| Formula | Symmetry | Case | Functional | Calculated energy band gap [eV] |
|---|---|---|---|---|
| V3Ba2O9 | P21, monoclinic | (001) biaxial strain, ε = +0.5% | HSE | 2.91 |